Calculated properties

We ran GGA-PBE on Cd1 O2 Sn1 (No. 123) and found that its density is 7.196 g/cc, its mean distance to the closest neighbouring atom is 2.462 angstrom, its lattice parameter a is 3.511 angstrom, its cell length c is 4.924 angstrom and its mean distance d_avg of the 6 nearest atoms from the Sn site is 2.476 angstrom.
We ran LDA (VWN) on Al1 N1 (No. 194) (starting from the P63/mmc structure) (remark: doubtful: it includes the strain energy of another functional's geometry) and found that its energy relative to wurtzite is 687.3 meV/atom.
When CaAl2HfO6 (Imm2) is calculated with PW91 (remark: doubtful: it includes the strain energy of another functional's geometry), the formation enthalpy is -3.22 eV atom⁻¹.
When Fe2 Pt1 Ru1 (No. 123) is calculated with GGA-PBEsol, the electronic DOS in a window of about ±0.4 eV centered on the Fermi energy is 1.031 states/eV per atom and the maximum site-projected spin moment is 2.494 μ_B.